Calculations on cesium rubidium potassium bromide (Cs2Rb5K2Br9) in Amm2, no. 38 with r²SCAN+rVV10 yield an average volume per atom of 44.7 Å³/atom.
With DFT (PBEsol), we obtain for intermetallic V14GaBi in F23, no. 196 a formation energy from the elements of -0.04 eV atom⁻¹.
With DFT (r2SCAN), we obtain for BaRu2O5Cl2 in C2, no. 5 a formation energy from the elements of -1.47 eV atom⁻¹.
With r²SCAN+rVV10, we obtain for Cu2IO6 in C2/c, no. 15 a maximum on-site magnetic moment of 0.97 μ_B and a saturation magnetization of 0.12 T.
Calculations on Mn6Sb2Se3 in R3m, no. 160 with hybrid DFT (HSE06) yield a theoretical bandgap energy of 0.00 eV.
With DFT (r2SCAN), we obtain for silver iron sulfide (AgFeS2) in P-4m2, no. 115 a theoretical smallest valence-to-conduction band separation at the same k-point of 0.80 eV.
With r²SCANh, we obtain for YBi2O4Cl in P4/mmm, no. 123 a formation energy from the elements of -2.23 eV atom⁻¹.
Calculations on intermetallic Co2AuBe2 in I4/mmm, no. 139 with DFT (r2SCAN) yield a crystal density of 10.18 g/cc, a cohesive energy of 4.19 eV atom⁻¹ and a density of states at the Fermi energy of 0.608 per eV per atom.